DFT results

According to DFT (PBEsol), the Si surface vacancy on Si/Zr-terminated C49-ZrSi2(001) (unreconstructed surface) (remark: not checked against measurements; this ideal face wouldn't be stable in equilibrium) has an effective formation energy at 300 °C relative to the stoichiometric bulk crystal of 0.97 eV. At the RPBE level, a single silicon atom adsorbed on the Ca/Si-terminated (001) face of CaSi in the CrB structure (unreconstructed surface) (remark: not checked against measurements; this ideal face wouldn't be stable in equilibrium) shows an effective formation energy at 300 °C relative to the stoichiometric bulk crystal of 0.13 eV.